Simulation summary

## hydroxylated wurtzite ZnO(0001), with 5.6 bridging OH per nm², surface Zn atom (bonded to 5 O; 1.1 Å below the adsorbate-free surface's top heavy atom; one of 2 alike) beside intact adsorbed SiMe3(NMe2), coverage 0.92 per nm²
r2SCAN ΔSCF on r2SCAN+rVV10 geometries results
remark: its lab check passed, but had no case like this; the slab has an unscreened polarization field; the slab's own field lowers the top's lines by roughly 0.2 eV against the substrate's; a bond of the surface opens
core-level Zn 2p3/2 binding-energy shift (relative to the substrate's own line): 0.19 eV
initial-state part of the Zn 2p3/2 shift (relative to the substrate's own line): -0.25 eV